DFT results

crystal, space group, case, method, remark, result
interstitial O atom in the vicinity of the a-Al2O3/a-InGaZn4O7 interface, -, "distance to interface 2 = 5.4 Å, in a-Al2O3, CN(O) = 1 at q = +2, CN(Al) = 4 at q = -2", TASK, one site in one model; a metastable level in HSE06; the glass itself may hold the carrier; not converged with the cell's size; its depth differs with its charge; the same calculation in HSE06 missed its lab check, "ε(-1/-2) − E_VBM, a-InGaZn4O7 0.47 eV"
one F atom replacing one O atom in a-InGaZnO4 at a reduced density of 4.75 g/cm³, -, mean across sites, DFT-r2SCAN, a learned potential made the glass; not checked against measurements; the sites that gave a value needn't be typical, "reaction energy for filling the oxygen vacancy with ½F2 (charge state +2 → +1, Fermi level at the CBM, negative if favorable) -4.92 eV"
the gas-phase reaction Al(N(CH3)2)2(dmap) → AlH(N(CH3)2)(dmap) + CH3NCH2, -, dmap: 1-dimethylamino-2-propoxide, r²SCAN+rVV10//PBE0-D3(BJ), the same calculation in ωB97M-V missed its lab check on main-group barriers, "one-step enthalpy of activation, 298 K 197.7 kJ mol⁻¹"
"AlN (wurtzite), Zn content 25% and Zr content 25% of cation sites", -, "zero stress, one Al24Zn12Zr12N48 special quasirandom structure (SQS), single-domain", DFT-PBEsol, not checked against measurements, elastic constant C11 263 GPa; elastic constant C12 139 GPa; elastic constant C13 123 GPa; elastic constant C33 191 GPa; elastic constant C44 79 GPa
amorphous In-Ga-Zn oxide (In:Ga:Zn = 1:1:4), -, "O atom (bonded to 1 In, 1 Ga and 1 Zn; 3.34 Å from the defect) at an O vacancy holding one H (charge -1; as H on metal; the missing O was bonded to 1 In and 2 Zn; nearest metals Zn at 1.9 Å, Zn at 1.9 Å, In at 2.5 Å, Zn at 3.0 Å and Ga at 3.1 Å)", DFT-r2SCAN, "such values missed their lab check; a learned potential made the glass; metals trap two of the electrons, and in HSE06 such forms are almost never as stable as charge +1; includes a lasting rearrangement of the glass", ¹⁷O C_Q 4.51 MHz; quadrupolar asymmetry 0.31
Pd lattice-matched in-plane to an Ag(111) substrate, -, 3 ML coverage, r²SCAN+rVV10, -, "surface work function 5.11 eV; closest film–substrate contact to Ag, first film layer 2.80 Å; net Bader charge per atom of the first layer -0.07 e; magnitude of the Hirshfeld spin moment per top-layer atom 0.42 μB; top-layer εd relative to EF -1.74 eV"
tantalum, "Im-3m, No. 229", "freestanding (110) thin film (t = 1.17 nm), slab of 5 atomic layers, ordered O adlayer (6.5 atoms/nm²) on the top surface, 300 K, transport along [1-1-1]", PBEsol on rescaled r²SCAN geometries, not checked against measurements, ballistic electrical conductance per unit width with a rigid -0.2 eV shift of the Fermi level 15.6 G₀/nm; ballistic electrical conductance per unit width with a rigid -0.1 eV shift of the Fermi level 15.7 G₀/nm; ballistic electrical conductance per unit width with a rigid +0.1 eV shift of the Fermi level 15.2 G₀/nm; ballistic electrical conductance per unit width with a rigid +0.2 eV shift of the Fermi level 14.6 G₀/nm
scission of chemisorbed Ti(CH3) into adsorbed Ti and adsorbed CH3 on N/Ti-terminated TiN(100), -, -, harmonic transition-state theory on RPBE//rev-vdW-DF2, -, "log10 of the forward rate constant in s⁻¹ at 200 °C 1.5; log10 of the forward rate constant in s⁻¹ at 300 °C 3.5; log10 of the forward rate constant in s⁻¹ at 400 °C 5.0; log10 of the site-normalized backward rate constant in s⁻¹ at unit coverages, 300 °C 11.0"
LiAu3, "Pm-3m, No. 221", crystal structure from r2SCAN, PBEsol + Boltzmann transport with a constant mean free path, not checked against measurements, "orbital magnetoresistance with the field perpendicular to the current (three-axis average, field × mean free path = 100 T nm) 2.8 %; orbital magnetoresistance with the field perpendicular to the current (three-axis average, field × mean free path = 1000 T nm) 56 %; three-axis-averaged longitudinal orbital magnetoresistance at Bλ = 100 T·nm 0.55 %; three-axis-averaged longitudinal orbital magnetoresistance at Bλ = 1000 T·nm 13 %"
pair of neutral Zn and Tc atoms in vacuum, -, "head-on approach along the lowest potential curve found, at the stated c.m. energy", scalar-relativistic LDA, not checked against measurements, r_min at 1 eV 1.890 Å; r_min at 3 eV 1.763 Å; r_min at 10 eV 1.558 Å; r_min at 30 eV 1.324 Å; r_min at 100 eV 1.057 Å; r_min at 300 eV 0.824 Å
nitrogen in-diffusion at Ru(0001), -, "weakest-bound N_ads of 3 per cell (5.2 atoms nm⁻²), starting in the first 2.15 Å below the surface and ending 2.15–4.3 Å below it, both at minimum-energy sites, coadsorbates staying on the surface", BEEF-vdW on rescaled rev-vdW-DF2 geometries, not checked against measurements, "Ea (overall, without ZPE) 1.63 eV"
amorphous ternary oxide containing indium and zinc in a mole ratio of 1 to 1, -, "O atom (bonded to 2 In and 2 Zn; 2.70 Å from the defect) (the lower in coupling of 2 such) at an O vacancy holding one H (charge -1; as H on metal; the missing O was bonded to 3 In and 1 Zn; nearest metals In at 1.7 Å, In at 2.3 Å, In at 2.5 Å, In at 2.5 Å and Zn at 3.5 Å)", DFT-r2SCAN, "such values missed their lab check; a learned potential made the glass; it may ionize in a larger cell; metals trap two of the electrons, and in HSE06 such forms are almost never as stable as charge +1", ¹⁷O C_Q -1.99 MHz; quadrupolar asymmetry 0.67
β polymorph of Ga2O3 (C2/m) with 9.5×10²⁰ hydrogen atoms per cm³ in place of 1.67% of its oxygen atoms, -, "uncharged dopants in a regular array, each next to 3 gallium atoms (1 in tetrahedral positions), r2SCAN lattice as before doping, mirror-only site symmetry, SOC ignored", DFT-r2SCAN, "not checked against measurements; another form is close in energy, and other methods may prefer it", "dopant scattering strength for electrons 1.19 eV from the band edge at scattering vector 0.67 Å⁻¹, as rms matrix element times cell volume 100 eV Å³"
"(10-10) surface of fluorinated wurtzite-type ZnO, 11.9 F atoms/nm²", -, "reaction Zn(CH3COO)2* → Zn vacancy + Zn(CH3COO)2(g) at a top Zn atom (originally bonded to 4 F and 1 O), A = 1.34 nm² per surface cell", rev-vdW-DF2//r²SCAN+rVV10, "not checked against measurements; the surface is metastable, as it has a lower form", etch product desorption energy 2.90 eV
Cl occupying the oxygen site in amorphous 1:3:2 In-Ga-Zn oxide, -, "nearest neighbors of the original O atom: Ga (1.85 Å), In (2.06 Å), In (2.12 Å), Zn (2.47 Å)", DFT-r2SCAN, a learned potential made the glass; not checked against measurements; one site in one model, "reaction energy for filling the oxygen vacancy with ½Cl2 (charge state 0 → +1, Fermi level at the CBM, negative if favorable) -1.23 eV; reaction energy for filling the oxygen vacancy with ½Cl2 (charge state +2 → +1, Fermi level at the CBM, negative if favorable) -1.75 eV"
interface model 3 of SiO2 on Si(001), -, "Si dangling bond (backed by three Si, a centre of the Pb family) near the interface, 0.9 Å into the Si from interface 1, total charge 0, reaction: Si• + H2 → Si-H + H", HISS, "one path at one site in one model; the released atom ends up bonded, not free; the same calculation in HSE06 missed its lab check", forward activation energy 1.08 eV; reverse barrier 0.51 eV; ΔE = E_final − E_initial 0.57 eV
a-In–Ga–Zn–O with cation ratio In:Ga:Zn = 1:4:1, -, "O atom (neighbours Ga at 1.84 Å (which has 5 O), Ga at 2.09 Å (6 O), In at 2.20 Å (5 O), Ga at 2.25 Å (4 O); 2.43 Å from the defect) at an O vacancy (charge 0; the missing O was bonded to 3 Ga; nearest metals Ga at 1.5 Å, Ga at 1.7 Å, Ga at 2.3 Å, Ga at 3.1 Å and Zn at 3.1 Å)", DFT-r2SCAN, such values missed their lab check; a learned potential made the glass, ¹⁷O C_Q 2.61 MHz; quadrupolar asymmetry 0.20
zinc blende GaN with In on 41.7% of the cation sites, -, "stress-free, one quasi-random Ga28In20N48 cell", r²SCAN+rVV10, not checked against measurements, unit-cell parameter a 4.692 Å
wurtzite cadmium sulfide, -, arsenic atom occupying a sulfur lattice site, r²SCAN+rVV10, this charge state isn't settled, "net atomic charge of As from Bader analysis, defect charge state +1 -0.42 e"
gaseous Ti(OMe)2, -, name: dimethoxotitanium, ωB97M-V without VV10//ωB97X-D3(BJ), not checked against measurements, "α_iso (static, electronic) 13.1 Å³"
"Rh_6 cluster on α-cristobalite SiO2(101) (2.4 OSiMe3/nm², 2.4 OH/nm²)", -, "most stable cluster geometry obtained, surface reaction not included", HSE06+D3(BJ)//r²SCAN+rVV10, the same calculation in r2SCAN+rVV10 missed its lab check; an atom lies within the surface; may include a change of the surface itself; includes the cost of raising sunken adatoms to the surface; rests on an intact structure that is metastable against reacting with the surface, energy per atom to break the cluster up completely into isolated adatoms on the surface 1.20 eV
amorphous Al2O3 with 7.2 OH per nm², -, "Si atom (bonded to N and 3 C) of intact adsorbed trimethyl(pyrrolidino)silane, coverage 0.90 per nm²", r²SCAN ΔSCF on r²SCAN+rVV10 geometries, "not checked against measurements; one small patch, and a learned potential made the glass; the surface is metastable, as it has a lower form; a bond of the surface opens", core-level Si 2p3/2 binding-energy shift (relative to Si bonded to N and 3 C in gaseous SiMe3(NC4H8)) 0.73 eV; initial-state part of the Si 2p3/2 shift (relative to Si bonded to N and 3 C in gaseous SiMe3(NC4H8)) 1.56 eV; final-state (screening) part of the Si 2p3/2 shift (relative to Si bonded to N and 3 C in gaseous SiMe3(NC4H8)) -0.83 eV
capture of a free electron by vapor-phase AlCl2(NH2) with dissociation to AlCl2⁻ + NH2, -, -, PBE0-D3(BJ)//ωB97X-D3(BJ), not checked against measurements, 0 K thermochemical threshold energy 2.14 eV
4H-silicon carbide, -, "palladium atom occupying a silicon lattice site, at the h site of Si, total magnetic moment 2 μ_B for q = 0 and 3 μ_B for q = -1", DD-r²SCAN + one-dimensional multiphonon theory with HSE06 coupling, "from an extrapolated curve; other routes probably dominate; such values missed their lab check badly, and real capture can be far faster", hole capture cross section by direct multiphonon emission at 300 K for the defect in charge state -1 4.2e-21 cm²